DFT results

At the r²SCAN+rVV10 level, GdH2Cl (space group #166) shows a magnetic moment of 0.00 Bohr magnetons per atom.